Simulation summary

Q: What does DFT-PBE give for a Hf-on-Ti substitution in Ge₂TiSnO₆ in R3m (1 in 4)?
A: The lattice parameter along the a axis is 5.689 Å, the c-axis length is 14.56 Å, the ⟨d⟩ from the doped site to its 6 NNs is 2.092 Å and the ΔV_atom/V_atom is 1.862 %.

Q: What does PBEsol+D3(BJ) give for a sheet of Bi3SbTe6 in Pm (1 layer)?
A: The ionization potential is 5.2 eV.

Task: estimate the DFT-PBEsol result for ZnMgSe₂(101̄0) in R3̄m (7.7 Å film).
Answer: surface formation energy 0.7 J/m²

Task: estimate the rev-vdW-DF2 result for a neutral Te-site vacancy (site 3 of 3) in MoWSeTe₃ in P3m1 (24-atom cell, from the pure elements).
Answer: ΔEf 2.5 eV

Q: What does DFT (LDA) give for a neutral Ga-site vacancy (3-fold site) in Ga₂CS in R3m (28-atom cell, from the pure elements) (remark: doubtful)?
A: The ΔEf is 5.4 eV.

Task: estimate the mBJ result for Al₄ScYN₆ in Pm.
Answer: direction-averaged hole mass mh (harmonic mean) 0.803 m_e

Q: What does DFT (LDA) give for Te₁₁Se in C2?
A: The theoretical bandgap energy is 0.0 eV.

Task: estimate the PET-OMat-S+D3(BJ) (machine-learned potential) result for a sheet of Ga4TeSe2S in P2/m (2 layers).
Answer: cleavage energy 0.3 J/m²